Calculated properties

r²SCAN (VASP, relaxed, arrangements: 3, force limit: 0.025, spin orbit: False) gives As migration along Se–O–Si⁴⁺ (Se on a Si³⁺ site) at the Si(110)/SiO₂ interface (model A, across bridge 6, Si–O–Si angle 131°) a hop reaction energy (E_FS − E_IS) of -1.01 eV. PET-MAD (a learned potential, repeats: 2x2x1) gives carbon diffusion via O-Si⁴⁺-O around site 79 in amorphous SiO₂ model A (Si-O-Si bond angles of 137° and 138°) a diffusion barrier of 2.21 eV. HSE06 hybrid DFT gives F hopping along Si³⁺-O-Si⁴⁺ at a Si(111)/SiO2 interface, model A (across 22: Si-O-Si 141°) at -2.4% strain with charge -1 a ΔE_f referenced to the atom in the Si crystal and the host at the same charge q of -3.04 eV, a hop reaction energy (E_FS − E_IS) of 0.790 eV and a diffusion barrier of 2.66 eV. the mean of r²SCAN and BEEF-vdW predicts that oxygen on a monolayer of Ru on Rh on Ru(0001) at -2% strain has an adsorption energy E_ads of O at 1/4 monolayer of -2.81 eV, a work function at 1/4 ML relative to the clean surface of 0.25 eV and an energy to exchange the top two layers with adsorbed oxygen of 0.11 eV atom⁻¹. LDA (CP2K, on a learned potential's structure, grid ry: 600, mesh ang: 28, transmission mesh ang: 130) gives a (101̄2) GB in Ru with interstitial O at site 1 and with C and S substituting for Ru at the expanded and compressed sites, respectively a specific resistance of 1.070 fΩ m². MP2 (PySCF) gives CF2 leaving F3Si-CF3 an energy barrier of 1.218 eV. r2SCAN meta-GGA gives substitutional Sn on Si site 1 (3 Ti and 3 Si neighbors) in layer 1 of the a-Ti₀.₅₀Si₀.₅₀/Si interface (sample 11) a dopant-induced volume change of 6.97 Å³, an energy left over after taking out the dopant atom of 0.00060 eV and a size of the volume change retained after the dopant is taken out of 0.043 Å³. r2SCAN meta-GGA gives Cu Σ3(112) GB + V_Cu (tight site) an excess volume of 0.125 Å and a specific resistance of 0.108 fΩ m². r²SCAN (our DFT code, on VASP's structure) gives the B-on-Si defect in atomic layer 4 (site 3, next to 4 Si atoms) of the Si/amorphous Ti₀.₅₀Si₀.₅₀ junction, sample 6 a dopant segregation energy referenced to the bulk of -0.3 eV and a change in electron barrier height (ΔΦ_B,n) of 0.684 eV. HSE06 hybrid DFT gives the antimony jump along the Si⁰-Si²⁺-O linkage with its Si²⁺ replaced by Sn in model A of the Si(001)-SiO₂ interface (entry 32, Si-Si = 2.36 Å, Si-O-Si = 142°) an energy of formation relative to the atom in the silicon crystal of 0.71 eV. LDA (SIESTA, on a learned potential's structure, single-ζ) predicts that a Σ3 twist (110) grain boundary in Cu with C for its tight atom has a specific resistance of 0.512 fΩ m². HSE06 hybrid DFT predicts that As hopping along O-Si⁴⁺-O at a Si(111)/SiO2 interface, model B (around 20: Si-O-Si 138° and 147°) has an energy of formation relative to the atom in the silicon crystal of 3.05 eV. r²SCAN (VASP, four layers) predicts that oxygen on Fe(110) at -2% strain has an adsorption energy E_ads of O at 1/4 monolayer of -3.62 eV. HSE06 (CP2K, on relaxed structures) gives O diffusion through the O-Si⁴⁺-O unit at site 32 in a-SiO₂ model B (∠Si-O-Si = 129° and 137°) a hop reaction energy (E_FS − E_IS) of 0.100 eV. r2SCAN meta-GGA predicts that C for Ge in the film (site 3, with 5 Ti, 1 Ge and 1 Si as neighbours) at a contact of amorphous Ti0.50(Si,Ge)0.50 on Si0.5Ge0.5, sample 13 has a dopant-induced volume change of -22.8 Å³, an energy left over after taking out the dopant atom of 0.00051 eV and a size of the volume change retained after the dopant is taken out of 0.0077 Å³. r²SCAN (our DFT code, unrelaxed) gives the boron impurity in an open-volume site of an amorphous Ti₀.₅₀(Si,Ge)0.50 contact film on Si₀.₅Ge₀.₅ (site 2, empty coordination shell, sample 12) a dopant segregation energy referenced to the bulk of 1.93 eV and a change in electron barrier height (ΔΦ_B,n) of -0.201 eV. r2SCAN meta-GGA predicts that the B-on-Si defect in atomic layer 2 (site 1, next to 4 Si atoms) of the Si/amorphous Y₀.₃₃Si₀.₆₇ junction, sample 4 has a dopant-induced volume change of -11.7 Å³, an energy left over after taking out the dopant atom of -0.00011 eV and a size of the volume change retained after the dopant is taken out of 0.013 Å³. ωB97M-V (Psi4) predicts that attack on F(H₃SiO)₂Si–OSiH₃ by two HF molecules has an energy barrier of 0.047 eV. the mean of r²SCAN and BEEF-vdW predicts that O/Al/Ag/Al(111) at +2% strain has an adsorption energy E_ads of O at 1/4 monolayer of -4.48 eV, an oxygen adsorption energy for the coverage step from 1/4 to 1/2 ML of -4.87 eV, an oxygen adsorption energy for the coverage step from 1/2 to 1 ML of -5.50 eV, a work function at 1/4 ML relative to the clean surface of -0.15 eV, a ν_⊥(O) at 1/4 ML of 382 cm^-1 and an energy to exchange the top two layers with adsorbed oxygen of 2.1 eV atom⁻¹. the mean of r²SCAN and BEEF-vdW gives the rhodium (111) surface with adsorbed O from an O₂ exposure of 100 × 10⁻⁶ Torr·s at 300 K an E_ads of the last O atoms of -1.39 eV and an average E_ads of O of -1.72 eV. HSE06+SOC gives substitutional S on Si site 2 (2 Ti and 3 Si neighbors) in layer 1 of the a-Ti₀.₅₀Si₀.₅₀/Si interface (sample 13) a dopant segregation energy referenced to the bulk of -1.61 eV and a change in electron barrier height (ΔΦ_B,n) of -0.186 eV. r²SCAN (our DFT code, on a learned potential's structure, coarse mesh) gives a Σ27(552) grain boundary in Mo with S in hole 1 a segregation energy per defect of -2.74 eV and a grain boundary excess energy of 1.11 J/m². r²SCAN (our DFT code, on VASP's structure, k points: 4, spin orbit: False) predicts that the As-on-Si defect in atomic layer 2 (site 4, next to 4 Si atoms) of the Si/amorphous Pt₀.₅₀Si₀.₅₀ junction, sample 2 has a dopant segregation energy referenced to the bulk of -0.92 eV and a change in electron barrier height (ΔΦ_B,n) of -0.329 eV. HSE06 (CP2K, on relaxed structures, arrangements: 3, auxiliary basis: admm-tz2p) gives the Si diffusion step under +0.7% strain at a thick interface of SiO₂ on (001)-oriented silicon (model A, O-Si⁴⁺-O route around site 18, Si-O-Si bridges at 136° and 129°) a hop reaction energy (E_FS − E_IS) of 0.810 eV. HSE06+SOC predicts that the Sn-on-Si defect in atomic layer 2 (site 1, next to 4 Si atoms) of the Si/amorphous Ni₀.₅₀Si₀.₅₀ junction, sample 4 has a dopant segregation energy referenced to the bulk of 0.03 eV and a change in electron barrier height (ΔΦ_B,n) of -0.039 eV. r²SCAN (VASP, relaxed, force limit: 0.025, mesh: 3) gives P hopping along Si⁰-Si²⁺-O at a Si(111)/SiO2 interface, model A (entry 60: Si-Si 2.39 Å, Si-O-Si 147°) at -3.1% strain an energy of formation relative to the atom in the silicon crystal of 1.01 eV. r²SCAN+rVV10 (our DFT code, on a learned potential's structure, grain ang: 10, mesh ang: 24) predicts that a Σ13(134) grain boundary in Ir with C in hole 3 and F for its roomy atom and N for its tight atom has a segregation energy per defect of -1.37 eV and a grain boundary excess energy of 0.28 J/m². PET-MAD (a learned potential) predicts that a Σ3(111) grain boundary in Mo with O in hole 2, in a 2-fold cell has a segregation energy per defect of -2.13 eV, a grain boundary excess energy of 0.81 J/m² and an excess volume of 0.317 Å. r²SCAN (VASP, relaxed, arrangements: 3, test path: True) predicts that S hopping along Si²⁺-O-Si³⁺ at a Si(110)/SiO2 interface, model C (across 30: Si-O-Si 148°) has a diffusion barrier of 0.35 eV. HSE06 hybrid DFT predicts that B hopping along Si¹⁺-Si²⁺-O at a Si(110)/SiO2 interface, model A (entry 52: Si-Si 2.31 Å, Si-O-Si 146°) at -1.2% strain has a diffusion barrier of 1.30 eV. r2SCAN meta-GGA predicts that a Σ13(320) Rh grain boundary with N substituted at the tight site has a segregation energy per defect of 0.0600 eV, a grain boundary excess energy of 1.60 J/m², an excess volume of 0.713 Å and a specific resistance of 0.661 fΩ m². r2SCAN meta-GGA predicts that a Σ19(331) grain boundary in Rh with S in hole 1 has a segregation energy per defect of -1.39 eV, a grain boundary excess energy of -0.15 J/m² and an excess volume of 0.796 Å.